Simulation summary

Calculations on TaMoRuCo4Rh (Amm2) (+1.5% uniaxial strain along [100]) with DFT (r2SCAN) yield a longest Mo–X distance (X = first-shell neighbor) of 2.677 angstrom and a ⟨ε⊥⟩ of -0.364 %.

With DFT (r2SCAN), we obtain for Ti3MoAl2 (Cmmm) (+1.5% biaxial strain in the (100) plane) a longest Mo–X distance (X = first-shell neighbor) of 2.751 angstrom and a strain perpendicular to the (100) plane of -0.934 %.

Calculations on VMo4Sn (Cmmm) (at 6 GPa) with DFT (r2SCAN) yield a longest Mo–X distance (X = first-shell neighbor) of 3.250 angstrom and a relative volume change of -2.490 %.

Calculations on MgTeMoO6 (P21212) (+2% biaxial strain in the (001) plane) with r2SCAN+rVV10 yield a longest Mo–X distance (X = first-shell neighbor) of 1.873 angstrom and a strain perpendicular to the (001) plane of -1.077 %.

With r2SCAN+D3(BJ), we obtain for ordered W0.5Mo0.5S0.5Se1.5 (Pm) (-0.8% uniaxial strain along [010]) a longest Mo–X distance (X = first-shell neighbor) of 2.540 angstrom and a ⟨ε⊥⟩ of 0.169 %.

With DFT (r2SCAN), we obtain for V2MoO8 (C2/m) (at 2 GPa) a longest Mo–X distance (X = first-shell neighbor) of 1.918 angstrom and a relative volume change of -1.151 %.

With DFT (r2SCAN), we obtain for MoPd4Ag (Pmmm) (-1.2% biaxial strain in the (010) plane) a longest Mo–X distance (X = first-shell neighbor) of 2.780 angstrom and a strain perpendicular to the (010) plane of 1.421 %.

Calculations on MoSeTe (Pm) (-1.5% biaxial strain in the (001) plane) with r2SCAN+D3(BJ) yield a longest Mo–X distance (X = first-shell neighbor) of 2.841 angstrom and a strain perpendicular to the (001) plane of 1.744 %.

Calculations on ordered Mo0.75W0.25O3 (Cm) (+2% biaxial strain in the (001) plane) with r2SCAN+rVV10 yield a longest Mo–X distance (X = first-shell neighbor) of 2.223 angstrom and a strain perpendicular to the (001) plane of -2.547 %.

With DFT (r2SCAN), we obtain for Mo2NiPt (Pmm2) (at 4 GPa) a longest Mo–X distance (X = first-shell neighbor) of 2.822 angstrom and a relative volume change of -1.405 %.

Calculations on TiNb2Mo3 (Cmmm) (+1.5% biaxial strain in the (010) plane) with DFT (r2SCAN) yield a longest Mo–X distance (X = first-shell neighbor) of 2.811 angstrom and a strain perpendicular to the (010) plane of -2.055 %.

With DFT (r2SCAN), we obtain for MoPt2 (Immm) (at 8 GPa) a longest Mo–X distance (X = first-shell neighbor) of 2.770 angstrom and a relative volume change of -2.523 %.

With DFT (r2SCAN), we obtain for W3Mo4 (Fmm2) a longest Mo–X distance (X = first-shell neighbor) of 2.743 angstrom.

Calculations on MoIrCo5Al (Amm2) (-1.5% biaxial strain in the (100) plane) with DFT (r2SCAN) yield a longest Mo–X distance (X = first-shell neighbor) of 2.621 angstrom and a strain perpendicular to the (100) plane of 1.024 %.